First-principles data

r2SCAN+rVV10 run on Ba2SrIr (Cmcm) finished: magnitude of C_Q(Sr) = 43.2 MHz, highest Sr NQR frequency = 7.13 MHz, main component V_zz of the EFG tensor at Ir = -2.35 ×10²¹ V/m², Ir quadrupolar asymmetry parameter η_Q = 0.84, magnitude of C_Q(Ir) = 46.3 MHz, highest Ir NQR frequency = 25.8 MHz
DFT (r2SCAN) run on Mn4NiAuN2 (P-6m2) finished: magnitude of C_Q(Au) = 69.9 MHz, highest Au NQR frequency = 38.4 MHz
DFT (r2SCAN) run on Ca2AuGe (P4/mmm) finished: magnitude of C_Q(Au) = 55.9 MHz, highest Au NQR frequency = 27.9 MHz
DFT (r2SCAN) run on Mg2AgAuGa (P21/m), Au-197 Mossbauer data finished: electric quadrupole splitting at the gold nucleus = 1.21 mm/s, main component V_zz of the EFG tensor at Au = 11.4 ×10²¹ V/m², Au quadrupolar asymmetry parameter η_Q = 0.11
r2SCAN with HSE06 band edges run on high-pressure clinoenstatite (MgSiO3) (C2/c), Co on Mg's site, site 4e at 0 0.1 0.25, in the growth that favours it most finished: energy of formation for net charge +2 with the electron chemical potential at the VBM = -1.96 eV
r2SCAN with HSE06 band edges run on half-Heusler ScNiBi, nitrogen-for-bismuth substitution (remark: further charges may be stable) finished: number of unpaired electrons (q = -1) = 1, number of unpaired electrons (q = -2) = 0.00
r2SCAN+rVV10 run on C16H6AuCuF10N2 (P1), Au-197 Mossbauer data finished: electric quadrupole splitting at the gold nucleus = -9.77 mm/s, main component V_zz of the EFG tensor at Au = -92.0 ×10²¹ V/m², Au quadrupolar asymmetry parameter η_Q = 0.06
r2SCAN + spin-orbit coupling run on cadmium sulfide (CdS) (P63mc), n-type carriers finished: maximum PF/τ at 900 K = 7.9 ×10¹⁰ W/(m K² s)
DFT (r2SCAN) run on silver(II) sulfate (AgSO4) (P-1), temperature: 300 K finished: median phonon scattering time for heat-carrying modes = 6.2 ps
r2SCAN with HSE06 band edges run on CaTi2O5 (Pbam), antisite calcium on the titanium sublattice, Wyck. 4h, x/a = 0.12, y/b = 0.64, z/c = 0.5 finished: (4+/3+) thermodynamic transition level above the valence band edge = 0.50 eV
r2SCAN + spin-orbit coupling run on BaMnV2O8 (P-3) finished: manganese orbital moment m_orb for S ∥ c = -0.016 μB, m_L(Mn) with spins along the a direction = -0.016 μB
r2SCAN+U run on T′-type La326 finished: shear modulus μ = 60.1 GPa, Young's modulus = 158 GPa, Poisson's ratio ν = 0.31, density ρ = 6.76 g/cm³, bulk modulus B = 138 GPa, universal elastic anisotropy index = 1.5
hybrid DFT (HSE06) run on stannite Cu2ZnGeSe4 (I-42m), Sb on Ge's site finished: (+/0) thermodynamic transition level above the valence band edge = 0.55 eV, (+/0) thermodynamic transition level below the conduction band edge = 0.38 eV
DFT (r2SCAN) run on ZnTe(110) with an Yb3Si5 overlayer finished: interface energy E_int = -0.27 J m⁻²
r2SCAN + spin-orbit coupling run on RhPdPt2 (P4/mmm) finished: magnetic anisotropy ΔE = 2.6 meV per magnetic atom, magnetic anisotropy field H_K = 39 T, hardness parameter κ = 6.56, upper bound on (BH)_max = 41 kJ/m³
r2SCAN+U run on EuCoF6 (P-1) finished: d_NN(Co–F) = 1.88 angstrom, d_NN(Eu–F) = 2.22 angstrom
r2SCAN + spin-orbit coupling run on Y4Si2O7S3 (I41/amd), electrons finished: maximum PF/τ at 900 K = 11 ×10¹⁰ W/(m K² s)
r2SCAN+rVV10 with HSE06 band edges run on vanadium oxytrifluoride (VOF3) (P21/c), antisite oxygen on the fluorine sublattice, position 4e, fractional coordinates 0.15, 0.64, 0.05, with the crystal's decomposition phases as atomic reservoirs finished: energy of formation for net charge +1 with the electron chemical potential at the VBM = -0.17 eV
GW (G0W0@HSE06) run on Ba3Mg2Cu2P4 (P-3m1) finished: computed band gap = 1.01 eV
r2SCAN+rVV10 run on Li2HgGeSe4 (I-42m) finished: main component V_zz of the EFG tensor at Hg = 10.1 ×10²¹ V/m², Hg quadrupolar asymmetry parameter η_Q = 0.00
r2SCAN + spin-orbit coupling run on SrVRuAs2 (I-4m2) finished: magnetocrystalline anisotropy constant = -0.21 MJ/m³, magnetic anisotropy ΔE = -0.13 meV per magnetic atom
DFT (r2SCAN) run on IrCuZn2 (I4/mmm) finished: main component V_zz of the EFG tensor at Ir = 11.2 ×10²¹ V/m², Ir quadrupolar asymmetry parameter η_Q = 0.00, magnitude of C_Q(Ir) = 221 MHz, highest Ir NQR frequency = 111 MHz
r2SCAN with HSE06 band edges run on wurtzite zinc oxide, titanium-for-zinc substitution, at the allowed chemical potentials that minimize its formation energy (remark: further charges may be stable) finished: defect formation energy E^f for a mid-gap Fermi level = -1.66 eV
r2SCAN + spin-orbit coupling run on 57R-silicon carbide, n-type carriers finished: thermopower S with 1e+18 carriers/cm³ at 600 K = -535 μV K⁻¹, thermopower S with 1e+19 carriers/cm³ at 600 K = -338 μV K⁻¹, thermopower S with 1e+20 carriers/cm³ at 600 K = -165 μV K⁻¹, thermopower S with 1e+21 carriers/cm³ at 600 K = -74 μV K⁻¹
r2SCAN + spin-orbit coupling run on AgBiSeS (P63mc) (remark: The undoped crystal's own electrons and holes change the coefficient by 10 μV/K or more up to 10¹⁹ per cm³ at 600 K and up to 10²⁰ at 900 K, and the second set's often at heavier doping and lower temperature too. Those values, of which some even have their sign reversed, hang on the gap, and on giving electrons and holes the same relaxation time. r2SCAN usually makes a gap too narrow. HSE06 gives these bands a gap of 0.85 eV) finished: intrinsic σ/τ at 300 K = 5.5e-05 ×10¹⁸ per Ω m s
HSE06 + spin-orbit coupling run on Ca3TeSe2 (P-3m1) finished: intrinsic Seebeck coefficient along the a axis at 900 K = -207 μV K⁻¹, Seebeck tensor component S_cc at 900 K without doping = -1172 μV K⁻¹
DFT (r2SCAN) run on CoNiRhIr (R3m), Ir-193 Mossbauer data finished: electric quadrupole splitting at the iridium nucleus = 1.24 mm/s, main component V_zz of the EFG tensor at Ir = 8.05 ×10²¹ V/m², Ir quadrupolar asymmetry parameter η_Q = 0.00
DFT (r2SCAN) run on Zr5PtSb3 (P63/mcm) finished: main component V_zz of the EFG tensor at Pt = 2.61 ×10²¹ V/m², Pt quadrupolar asymmetry parameter η_Q = 0.00
DFT (r2SCAN) run on NbNiRuPt (Pmmm) finished: main component V_zz of the EFG tensor at Pt = 12.7 ×10²¹ V/m², Pt quadrupolar asymmetry parameter η_Q = 0.47
DFT (r2SCAN) run on Au2In3Ga9 (Immm) finished: main component V_zz of the EFG tensor at Au = 14.0 ×10²¹ V/m², Au quadrupolar asymmetry parameter η_Q = 0.15, magnitude of C_Q(Au) = 185 MHz, highest Au NQR frequency = 93.0 MHz
DFT (r2SCAN) run on NbAuBi (I4/mmm), Au-197 Mossbauer data finished: electric quadrupole splitting at the gold nucleus = 0.38 mm/s, main component V_zz of the EFG tensor at Au = 3.61 ×10²¹ V/m², Au quadrupolar asymmetry parameter η_Q = 0.00
DFT (r2SCAN) run on Mn3P (I-4) finished: real part of the relative permittivity at 633 nm = 0.68